Calculated properties

| formula | space group | case | functional | remark | smallest-magnitude principal value of the ²⁷Al hyperfine tensor [MHz] | intermediate-magnitude principal component of A(²⁷Al) [MHz] | aluminum-27 A-tensor principal value with the largest magnitude [MHz] |
|---|---|---|---|---|---|---|---|
| wurtzite AlN | P63mc | Ge on Al's site next to a vacancy of Al, charge -1, spin 1/2, about Cs symmetry, nucleus: Al with 4 N at 1.89 to 1.91 Å, 2.79 Å from the atom with the most spin | HSE06 | the isotropic part lacks core polarization | 2.36 | 2.36 | 3.48 |
| α-Al2O3 | R-3c | carbon–calcium defect pair (C_O–Ca_Al), charge -1, spin 1, about C1 symmetry, nucleus: Al with 5 O at 1.86 to 2.01 Å and 1 C at 1.94 Å, 1.94 Å from the atom with the most spin | HSE06 | the isotropic part lacks core polarization | 21.6 | 23.0 | 37.9 |